First-principles data

A substitutional indium impurity at the cobalt site (InCo) in TaCo2 in Fd-3m (sublattice concentration 1/16) was studied in DFT (PBEsol), where its substitutional energy equals 1.6 eV.